DFT-PBEsol gives tetragonal CsAgWO4 [I-4, tetragonal] a net magnetization of 0.00 μ_B/atom. DFT (r2SCAN) predicts that cubic RbAuF4 [Pm-3m, cubic] has a net magnetization of 0.00 μ_B/atom. DFT (r2SCAN) gives orthorhombic LiTa3N4 [Pmma, orthorhombic] a net magnetization of 0.00 μ_B/atom. DFT (r2SCAN) predicts that orthorhombic SrHfO3 [Imma, orthorhombic] has a net magnetization of 0.00 μ_B/atom. DFT-PBE predicts that orthorhombic RhGa3 [Cmcm, orthorhombic] has a net magnetization of 0.00 μ_B/atom. rev-vdW-DF2 gives NaSnP [P63mc] a net magnetization of 0.00 μ_B/atom. DFT (r2SCAN) predicts that KCu3S3 [P-6m2] has a net magnetization of 0.00 μ_B/atom. HSE06+D3 predicts that rhombohedral Ag2TcI6 [R-3, rhombohedral] has a net magnetization of 0.00 μ_B/atom. r2SCAN+rVV10 predicts that monoclinic TlLuTeSe [P21/m, monoclinic] has a net magnetization of 0.00 μ_B/atom. r2SCANh predicts that rhombohedral As4O9 [R-3m, rhombohedral] has a net magnetization of 0.00 μ_B/atom. DFT-PBE predicts that hexagonal ZrPtSn [P63mc, hexagonal] has a net magnetization of 0.00 μ_B/atom. DFT-PBE predicts that hexagonal Mn2PtBe3 [P63/mmc, hexagonal] has a net magnetization of 0.00 μ_B/atom.